r2SCAN predicts that the MgAu2F8 (001) surface (space group P21/c) (terminated by F over F and Au, from the bulk band edges) has an electron affinity of 6.84 eV.
r2SCAN+rVV10 gives the C14H8AgN5 (11-1) surface (space group C2/c) (terminated by 2 H over 2 C, from the bulk band edges) an electron affinity of 3.31 eV.
HSE06 gives the lithium niobate-type zinc metagermanate (11-20) surface (terminated by O over O and O, from the bulk band edges) an electron affinity of 5.47 eV.
HSE06 gives the MgNiO2 (101) surface (space group I41/amd) (terminated by NiO over MgO, from the bulk band edges) an electron affinity of 1.25 eV.
r2SCAN gives the zinc metasilicate (100) surface (space group Ibam) (terminated by O over Si and 2 O, from the bulk band edges) an electron affinity of 4.06 eV.
r2SCAN predicts that the (310) surface of Y2VO4(PO4) (space group I-4m2) (terminated by O over O, YVO (out of YVO2) and O, from the bulk band edges) has an electron affinity of 4.55 eV.
HSE06 predicts that the (010) surface of Pr2SiO4(CN2) (space group P-1) (terminated by N over O, from the bulk band edges) (remark: 4f levels left out) has an electron affinity of 1.42 eV.
r2SCAN+U gives the InWO4 (001) surface (space group P21/c) (terminated by O over O and InW, from the bulk band edges) an electron affinity of 4.33 eV.
HSE06 gives the (10-11) surface of C40 CrSi2 (space group P6222) (ending in half a plane of Si over Si, from the bulk band edges) an electron affinity of 3.46 eV.
r2SCAN predicts that the CuAuSeS3 (10-2) surface (space group P21/m) (terminated by a half-occupied layer of Se2S4 over S, from the bulk band edges) has an electron affinity of 5.14 eV.
HSE06 gives the Al2SnTe (110) surface (space group I-42d) (terminated by Al2SnTe over Al2SnTe, from the bulk band edges) an electron affinity of 3.38 eV.
r2SCAN+U predicts that the magnesium manganite (110) surface (space group Cm) (terminated by a half-occupied layer of Mn over Mn and 4 O, from the bulk band edges) has an electron affinity of 2.61 eV.